First-principles data

At the GW (G0W0@r²SCAN) level, AgLiCdSiSe2S2 (P1) shows a median energy of the optical transitions of 7.013 eV. At the r²SCAN+SOC level, the point defect Ru(Rh) in cubic Rh2CuSi (Fm-3m, #225) (1 out of 16) shows a density of states within about 0.4 eV of the Fermi level of 0.501 states/eV per atom. At the r²SCAN+SOC level, tetragonal Sc4CuAuAg6 (I4mm, #107) shows a density of states within about 0.4 eV of the Fermi level of 0.353 states/eV per atom. According to DFT-r2SCAN, the neutral point defect V(C) (site 6 of 7) in rhombohedral Sn2Si6C7Ge (R3m, #160) (48-site supercell) has a mean outward shift of the defect site's first shell of neighbours of -0.106 Å and a largest shift of a host atom of 0.470 Å. At the DFT-r2SCAN level, the neutral point defect V(Pd) (site 2 of 4) in tetragonal MoPd9Ag2 (P4/mmm, #123) (24-atom supercell, elemental reference states) shows a formation energy of 1.08 eV. At the DFT-PBEsol level, tetragonal Ta5Ru3 (P4/mmm, #123) shows a lowest optical phonon at the zone centre (negative if imaginary) of 61.47 cm⁻¹. At the PBEsol+DMFT level, a neutral Ca interstitial in CaIn2TiO6 (R3) (40-atom cell) shows a largest lasting moment of a d shell in the paramagnet of 0.938 μB and a largest instantaneous moment of a d shell of 1.355 μB. According to DFT-HSE06, cubic ZrNiCu4 (F-43m, #216) has a density of states within about 0.4 eV of the Fermi level of 0.341 states/eV per atom, a shear modulus (Hill average) of 47.56 GPa, a Young's modulus (Hill average) of 128.8 GPa, an elastic constant C11 of 225.2 GPa, an elastic constant C12 of 107.8 GPa and an elastic constant C44 of 41.30 GPa. According to MACE-MPA-0+D3(BJ) (machine-learned potential), the point defect Cl(Te) in hexagonal Mo2Se3Te (P-6m2, #187) (1 out of 6) has a substitution energy of -0.63 eV. According to BEEF-vdW, tetragonal Cu2GaAl3 (P-4m2, #115) has a density of states within about 0.4 eV of the Fermi level of 0.304 states/eV per atom. At the DFT-r2SCAN level, orthorhombic CrIr3 (Pmmn, #59) shows a formation energy of -0.13 eV/atom. According to DFT-HSE06, the point defect Hg(Na) in juangodoyite Na2CuC2O6 (1 out of 8) (remark: doubtful) has a computed widest gap near the Fermi level of 2.692 eV. According to DFT-PBEsol, LaNiPt3Ga6 (P-6m2) has a bulk modulus of 141 GPa. According to PET-OMAD-S+D3(BJ) (machine-learned potential), rhombohedral BaSr2V2O8 (R3m, #160) has a volume of 14.1 Å³/atom. According to vdW-DF, a nanosheet of orthorhombic SnO (Pca21, #29) (layer count 1) has a mean electron effective mass of 0.72 m_e. According to vdW-DF3-opt1, tetragonal YScIn2N4(100) (I-4m2, #119) (t_film = 7.1 Å) has a computed smallest direct gap of 0.965 eV. At the DFT-PBEsol level, the point defect Ti(Cr) (14-fold site) in A15 Cr (1 out of 32) shows a density of states within about 0.4 eV of the Fermi level of 0.806 states/eV per atom. At the DFT-r2SCAN level, S substituting for O in SrRuOsO6 (P312) (5.56% S) (remark: doubtful) shows a lattice constant a of 5.284 Å, a lattice constant c of 5.301 Å, a mean distance from the doped site to its 2 nearest neighbours of 2.296 Å and a change in volume per atom of 2.772 %. According to vdW-DF3-opt1, cubic RhSn2 (Fm-3m, #225) (remark: doubtful: it includes the strain energy of another functional's geometry) has a formation energy of -0.40 eV/atom. At the DFT-r2SCAN level, monoclinic Nb4VC5(110) (C2/m, #12) (t_film = 8.8 Å) shows a computed band gap of 0.00 eV. At the BEEF-vdW level, the point defect Mg(Ti) in hexagonal TiCoSi (P-62m, #189) (doped with 11.1% magnesium) shows a density of states within about 0.4 eV of the Fermi level of 0.707 states/eV per atom. According to DFT-HSE06, the neutral point defect V(Se) (site 2 of 2) in trigonal Zn6S3Se2Te (P3m1, #156) (36-site supercell) has a mean outward shift of the defect site's first shell of neighbours of -0.232 Å and a largest shift of a host atom of 0.642 Å. At the DFT-r2SCAN level, tetragonal CmCdO2 (P4/mmm, #123) shows a net magnetic moment of 1.79 μB/atom. According to SOGGA, La substituting for Lu in LuCuSi (P63/mmc) (1 in 8) (remark: doubtful: it includes the strain energy of another functional's geometry) has a substitution energy of 0.47 eV. At the DFT-r2SCAN level, the point defect Sc(Sn) in cubic La2Sn2O7 (Fd-3m, #227) (1 out of 8) shows a lattice constant a of 10.73 Å, a mean distance from the doped site to its 6 nearest neighbours of 2.125 Å and a change in volume per atom of 0.133 %. According to PET-OMat-S (machine-learned potential), the point defect C(B) in hexagonal TbIr3B2 (P6/mmm, #191) (1 out of 12) has a substitution energy of 2.39 eV. At the DFT-r2SCAN level, MgSbTe2Br (C2/m) shows a volume of 32.2 Å³/atom. According to DFT-r2SCAN, a slab model of the (010) surface of Hg3ZnS4 (~8 Å thick, indexed on the ordered crystal's axes, outermost S replaced by Te) has a computed band gap of 1.18 eV. According to DFT-r2SCAN, the neutral point defect H(i) in tetragonal TaVRh6 (P4/mmm, #123) (32-site supercell) has a largest shift of a host atom of 0.159 Å. According to DFT-PBEsol, monoclinic Tl3AsSeS2 (Cm, #8) has a hole mass (harmonic mean over directions) of 0.614 m_e, a shear modulus (Hill average) of 9.58 GPa, a Young's modulus (Hill average) of 25.43 GPa, a highest zone-centre vibration of the computed cell of 345.2 cm⁻¹, a Poisson's ratio (Hill average) of 0.328 and a longitudinal speed of sound in a polycrystal of 2.240 km/s. According to DFT-PBEsol, the (11-20) surface of LaAg2Zn (R-3m) (9.1 Å film) has a surface energy of 1.02 J/m2. According to MEAM (force field), the (10-11) surface of CaMg3 (P63/mmc) (15.7 Å film) has a surface energy of 0.62 J/m2.